r2SCAN meta-GGA gives Sc5AgIn6 (Immm) an elastic modulus c11 of 120 GPa, an elastic modulus c12 of 55.0 GPa, an elastic modulus c13 of 39.8 GPa, an elastic modulus c22 of 101 GPa, an elastic modulus c23 of 55.2 GPa and an elastic modulus c33 of 120 GPa.
r2SCAN meta-GGA predicts that Eu2Te4O11 (C2/c) has an elastic modulus c46 of -10.3 GPa.
r2SCAN meta-GGA gives ordered Na0.5Li1.5Ge (Pnma) an elastic modulus c11 of 94.9 GPa, an elastic modulus c12 of 2.4 GPa, an elastic modulus c13 of 3.3 GPa, an elastic modulus c22 of 69.0 GPa, an elastic modulus c23 of 19.2 GPa and an elastic modulus c33 of 65.2 GPa.
r2SCAN+rVV10 gives BaPtAs2 (P2/m) an elastic modulus c44 of 33.5 GPa, an elastic modulus c55 of 28.8 GPa, an elastic modulus c66 of 64.2 GPa, an elastic modulus c15 of -17.0 GPa, an elastic modulus c25 of -30.2 GPa and an elastic modulus c35 of 0.6 GPa.